Computed values

Task: estimate the PBEsol (partly with r2SCAN force constants) + T-matrix and Boltzmann transport result for a substitutional W impurity at the C site (WC) in 3C-SiC (F$\bar{4}$3m) (off-centre W configuration, q = +2, n$_{def}$ = 1 × 10^20 cm^-3, phonon–electron scattering omitted) (remark: the same calculation in r2SCAN missed its lab check on dopants that give free carriers; the defect's scattering is probably a little low; from a small supercell, whose images affect the defect strongly).
Answer: average rate of phonon scattering by defects at 2 THz from bond-stiffness changes alone 0.34 ns⁻¹, average rate of phonon scattering by defects at 3 THz from bond-stiffness changes alone 2.1 ns⁻¹, average rate of phonon scattering by defects at 4 THz from bond-stiffness changes alone 9.2 ns⁻¹, average rate of phonon scattering by defects at 6 THz from bond-stiffness changes alone 190 ns⁻¹, average rate of phonon scattering by defects at 8 THz from bond-stiffness changes alone 180 ns⁻¹ and average rate of phonon scattering by defects at 12 THz from bond-stiffness changes alone 140 ns⁻¹

Task: estimate the r2SCAN + T-matrix and Boltzmann transport result for Ge on In's site in bixbyite In2O3 (Ia-3) (S6-symmetric In site, charge +1, no free-carrier scattering, 1e20 defects/cm³) (remark: this method missed its lab check on dopants that give free carriers; the defect's scattering is probably a little low).
Answer: average rate of phonon scattering by defects at 0.5 THz from bond-stiffness changes alone 0.0055 ns⁻¹, average rate of phonon scattering by defects at 1 THz from bond-stiffness changes alone 0.077 ns⁻¹, average rate of phonon scattering by defects at 1.5 THz from bond-stiffness changes alone 0.39 ns⁻¹, average rate of phonon scattering by defects at 2 THz from bond-stiffness changes alone 1.4 ns⁻¹, average rate of phonon scattering by defects at 3 THz from bond-stiffness changes alone 15 ns⁻¹ and average rate of phonon scattering by defects at 4 THz from bond-stiffness changes alone 29 ns⁻¹

Q: What does HSE06 (partly with r2SCAN force constants) + T-matrix and Boltzmann transport give for a substitutional C impurity at the O site (CO) in monoclinic HfO$_2$ (P2$_1$/c) (O_3c site, defect charge -2, N$_{def}$ = 1×10²⁰ cm⁻³, scattering by carriers omitted) (remark: the same calculation in r2SCAN missed its lab check on dopants that give free carriers; the defect's scattering is probably a little low; the host's anharmonic force constants fit less well than usual)?
A: The average rate of phonon scattering by defects at 1.5 THz from bond-stiffness changes alone is 3.6 ns⁻¹, the average rate of phonon scattering by defects at 2 THz from bond-stiffness changes alone is 19 ns⁻¹, the average rate of phonon scattering by defects at 3 THz from bond-stiffness changes alone is 71 ns⁻¹, the average rate of phonon scattering by defects at 4 THz from bond-stiffness changes alone is 56 ns⁻¹, the average rate of phonon scattering by defects at 6 THz from bond-stiffness changes alone is 67 ns⁻¹ and the average rate of phonon scattering by defects at 8 THz from bond-stiffness changes alone is 88 ns⁻¹.

Q: What does r2SCAN + T-matrix and Boltzmann transport give for a substitutional Au dopant (AuC) in diamond (C) (charge state 0, 3 unpaired spins, defect concentration 1e20 cm⁻³) (remark: this method missed its lab check; leaves out scattering by the defect's spin or reorientation)?
A: The average rate of phonon scattering by defects at 4 THz from bond-stiffness changes alone is 0.22 ns⁻¹, the average rate of phonon scattering by defects at 6 THz from bond-stiffness changes alone is 1.2 ns⁻¹, the average rate of phonon scattering by defects at 8 THz from bond-stiffness changes alone is 4.3 ns⁻¹, the average rate of phonon scattering by defects at 12 THz from bond-stiffness changes alone is 60 ns⁻¹, the average rate of phonon scattering by defects at 16 THz from bond-stiffness changes alone is 170 ns⁻¹ and the average rate of phonon scattering by defects at 24 THz from bond-stiffness changes alone is 100 ns⁻¹.

Q: What does HSE06 (partly with r2SCAN force constants) + T-matrix and Boltzmann transport give for a substitutional Co impurity at the Mg site (CoMg) in rock-salt MgO (charge state +1, free-carrier scattering neglected, defect concentration 1 × 10²⁰ cm⁻³) (remark: the same calculation in r2SCAN missed its lab check on dopants that give free carriers; the defect's scattering is probably a little low)?
A: The average rate of phonon scattering by defects at 2 THz from bond-stiffness changes alone is 0.020 ns⁻¹, the average rate of phonon scattering by defects at 3 THz from bond-stiffness changes alone is 0.13 ns⁻¹, the average rate of phonon scattering by defects at 4 THz from bond-stiffness changes alone is 0.65 ns⁻¹, the average rate of phonon scattering by defects at 6 THz from bond-stiffness changes alone is 12 ns⁻¹, the average rate of phonon scattering by defects at 8 THz from bond-stiffness changes alone is 65 ns⁻¹ and the average rate of phonon scattering by defects at 12 THz from bond-stiffness changes alone is 84 ns⁻¹.

Q: What does r2SCAN + T-matrix and Boltzmann transport give for a substitutional Li impurity at the Ga site (LiGa) in α-GaN (charge state -2, free-carrier scattering neglected, defect concentration 1 × 10²⁰ cm⁻³) (remark: this method missed its lab check on dopants that give free carriers; the defect's scattering is probably a little low)?
A: The average rate of phonon scattering by defects at 1 THz from bond-stiffness changes alone is 0.056 ns⁻¹, the average rate of phonon scattering by defects at 1.5 THz from bond-stiffness changes alone is 0.29 ns⁻¹, the average rate of phonon scattering by defects at 2 THz from bond-stiffness changes alone is 0.98 ns⁻¹, the average rate of phonon scattering by defects at 3 THz from bond-stiffness changes alone is 8.7 ns⁻¹, the average rate of phonon scattering by defects at 4 THz from bond-stiffness changes alone is 93 ns⁻¹ and the average rate of phonon scattering by defects at 6 THz from bond-stiffness changes alone is 67 ns⁻¹.

Task: estimate the r2SCAN + T-matrix and Boltzmann transport result for a substitutional C impurity at the Ga site (CGa) in monoclinic Ga$_2$O$_3$ (carbon shifted off the tetrahedral gallium site on relaxation, defects of charge +1 at 1 × 10²⁰ cm⁻³, scattering by free electrons and holes ignored) (remark: this method missed its lab check on dopants that give free carriers; the defect's scattering is probably a little low).
Answer: average rate of phonon scattering by defects at 1.5 THz from bond-stiffness changes alone 3.3 ns⁻¹, average rate of phonon scattering by defects at 2 THz from bond-stiffness changes alone 10 ns⁻¹, average rate of phonon scattering by defects at 3 THz from bond-stiffness changes alone 71 ns⁻¹, average rate of phonon scattering by defects at 4 THz from bond-stiffness changes alone 92 ns⁻¹ and average rate of phonon scattering by defects at 6 THz from bond-stiffness changes alone 120 ns⁻¹

Q: What does PBEsol (partly with r2SCAN force constants) + T-matrix and Boltzmann transport give for a substitutional Ti impurity at the In site (TiIn) in rhombohedral ZnInGaO$_4$ (R3m) (ordered approximant, net defect charge +1 e, 1×10²⁶ defects/m³, e-ph scattering omitted) (remark: the same calculation in r2SCAN missed its lab check on dopants that give free carriers; the defect's scattering is probably a little low; the change in the bonds probably reaches beyond the atoms calculated; the real, disordered material conducts heat much less well)?
A: The average rate of phonon scattering by defects at 0.5 THz from bond-stiffness changes alone is 0.0071 ns⁻¹, the average rate of phonon scattering by defects at 1 THz from bond-stiffness changes alone is 0.10 ns⁻¹, the average rate of phonon scattering by defects at 1.5 THz from bond-stiffness changes alone is 0.71 ns⁻¹, the average rate of phonon scattering by defects at 2 THz from bond-stiffness changes alone is 7.5 ns⁻¹, the average rate of phonon scattering by defects at 3 THz from bond-stiffness changes alone is 45 ns⁻¹ and the average rate of phonon scattering by defects at 4 THz from bond-stiffness changes alone is 48 ns⁻¹.

Q: What does r2SCAN + T-matrix and Boltzmann transport give for a substitutional Cr impurity at the B site (CrB) in zinc-blende BP (F$\bar{4}$3m) (charge state 0, 3 unpaired spins, defect concentration 1e20 cm⁻³) (remark: this method missed its lab check; leaves out scattering by the defect's spin or reorientation; rough, as its electronic state depends on the k-points)?
A: The average rate of phonon scattering by defects at 1.5 THz from bond-stiffness changes alone is 4.4 ns⁻¹, the average rate of phonon scattering by defects at 2 THz from bond-stiffness changes alone is 27 ns⁻¹, the average rate of phonon scattering by defects at 3 THz from bond-stiffness changes alone is 940 ns⁻¹, the average rate of phonon scattering by defects at 4 THz from bond-stiffness changes alone is 110 ns⁻¹, the average rate of phonon scattering by defects at 6 THz from bond-stiffness changes alone is 160 ns⁻¹ and the average rate of phonon scattering by defects at 8 THz from bond-stiffness changes alone is 170 ns⁻¹.

Q: What does PBEsol (partly with r2SCAN force constants) + T-matrix and Boltzmann transport give for a Cu interstitial defect (Cu$_{\mathrm{i}}$) in zinc-blende InAs (F$\bar{4}$3m) (charge state +1, free-carrier scattering neglected, defect concentration 1 × 10²⁰ cm⁻³) (remark: the same calculation in r2SCAN missed its lab check on dopants that give free carriers; the defect's scattering is probably a little low; the host's gap nearly or wholly closes in this functional)?
A: The average rate of phonon scattering by defects at 0.5 THz from bond-stiffness changes alone is 0.040 ns⁻¹, the average rate of phonon scattering by defects at 1 THz from bond-stiffness changes alone is 4.4 ns⁻¹, the average rate of phonon scattering by defects at 1.5 THz from bond-stiffness changes alone is 44 ns⁻¹ and the average rate of phonon scattering by defects at 2 THz from bond-stiffness changes alone is 41 ns⁻¹.

Task: estimate the PBEsol (partly with r2SCAN force constants) + T-matrix and Boltzmann transport result for P on O's site in wurtzite ZnO (P63mc) (charge -1, no free-carrier scattering, 1e20 defects/cm³) (remark: the same calculation in r2SCAN missed its lab check on dopants that give free carriers; the defect's scattering is probably a little low; the change in the bonds probably reaches beyond the atoms calculated; the longest shear waves are probably too slow).
Answer: average rate of phonon scattering by defects at 0.5 THz from bond-stiffness changes alone 0.042 ns⁻¹ and average rate of phonon scattering by defects at 1 THz from bond-stiffness changes alone 0.69 ns⁻¹

Task: estimate the PBEsol (partly with r2SCAN force constants) + T-matrix and Boltzmann transport result for a substitutional As impurity at the O site (AsO) in corundum (Al$_2$O$_3$) (defect charge +5, off-center As resembling an interstitial next to a vacancy, scattering by free carriers excluded, 1e20 defects per cm³) (remark: the same calculation in r2SCAN missed its lab check on dopants that give free carriers; the defect's scattering is probably a little low; rough, as an atom is too loosely held to be harmonic).
Answer: average rate of phonon scattering by defects at 2 THz from bond-stiffness changes alone 12 ns⁻¹, average rate of phonon scattering by defects at 3 THz from bond-stiffness changes alone 75 ns⁻¹, average rate of phonon scattering by defects at 4 THz from bond-stiffness changes alone 180 ns⁻¹, average rate of phonon scattering by defects at 6 THz from bond-stiffness changes alone 390 ns⁻¹, average rate of phonon scattering by defects at 8 THz from bond-stiffness changes alone 330 ns⁻¹ and average rate of phonon scattering by defects at 12 THz from bond-stiffness changes alone 320 ns⁻¹